DFT results

PBE predicts that ordered Ga0.2Al0.8Sb in Cm, #8 (+2.4% (100) biaxial strain) has a volume of 31 Å³/atom.
RPBE gives ordered Sn0.5Si0.5O2 in Cmmm, #65 (+1.2% (010) biaxial strain) a volume of 11 Å³/atom.
rVV10 gives HfSi3C2Ge2 in P3m1, #156 a volume of 16 Å³/atom.
MACE-MPA-0 (machine-learned potential) gives CuZn5O6 in P3m1 a volume of 12 Å³/atom.
PBE+U predicts that Mg2CrNO6 in Cmcm has a volume of 12 Å³/atom.
PET-OMat-S (machine-learned potential) gives HfNi12Ga3 in P4/mmm, #123 (+1% (001) biaxial strain) a volume of 12 Å³/atom.
rev-vdW-DF2 gives PbInNH2 in P-6m2 a volume of 19 Å³/atom.
PBE+D3(BJ) gives CrVS4 in P2/m, #10 (-2% (001) biaxial strain) a volume of 16 Å³/atom.